Calculated properties

polar orthorhombic (Pca21) HfO2 with Al on 6.25% of the cation sites, compensating vacancies on 1.56% of the O sites and uncompensated vacancies on 1.56% of the O sites, stress-free, one quasi-random Hf30Al2O62 cell | DFT (PBEsol) (remark: not checked against measurements) | computed band gap (counting any defect levels): 1.48 eV
polar orthorhombic Hf0.5Zr0.5O2 (space group 29) with cation-site Gd at 6.25% and compensating O vacancies on 1.56% of the O sublattice, coherent with the (111) plane of the polar phase at 0% biaxial strain, in its own most stable orientation, one SQS supercell (Hf15Zr15Gd2O63) | HSE06 on r2SCAN+rVV10 geometries (remark: not checked against measurements; 4f levels left out) | computed band gap (counting any defect levels): 4.87 eV